Simulation summary

compound  symmetry  system  theory  remark  result
cubic Al  #225  Al vacancy hopping, diffusion of the material's own atoms  optB86b-vdW on r²SCAN geometries  not checked against measurements  migration barrier in all three dimensions 0.57 eV
orthorhombic Si₂Ti  #63  interstitial Rh diffusion, lattice constants a < c < b  RPBE on r²SCAN geometries  not checked against measurements  migration barrier within the (010) plane 2.94 eV; upper bound on the barrier to 3D long-range migration, Em 4.12 eV; formation energy of the highest transition state for Rh migration, referenced to bulk Rh 3.24 eV